DFT results

Zr2CuGa3 in Cm, (31-2) surface; r²SCAN; surface energy σ: 1.67 J/m²